At the DFT (r2SCAN) level, S substituting for P in CdSnPAs [P1] (1 in 10) shows a calculated widest band gap in the vicinity of the Fermi level of 0.258 eV and a calculated HOMO-LUMO energy gap ΔE<sub>HL</sub> of 0.000 eV.
At the r2SCAN0 level, trigonal Al<sub>2</sub>HfN<sub>6</sub>Ti<sub>7</sub> [P3m1, no. 156] (remark: doubtful) shows a calculated widest band gap in the vicinity of the Fermi level of 0.480 eV and a calculated HOMO-LUMO energy gap ΔE<sub>HL</sub> of 0.480 eV.
According to hybrid DFT (HSE06), orthorhombic Ag<sub>2</sub>BiK<sub>4</sub>Sb [Amm2, no. 38] has a calculated widest band gap in the vicinity of the Fermi level of 1.565 eV and a calculated HOMO-LUMO energy gap ΔE<sub>HL</sub> of 1.565 eV.
According to DFT (PBEsol), a neutral missing Te atom in a sheet of AlGeTe<sub>3</sub> (40 atoms per supercell) has a calculated widest band gap in the vicinity of the Fermi level of 1.116 eV and a calculated HOMO-LUMO energy gap ΔE<sub>HL</sub> of 1.116 eV.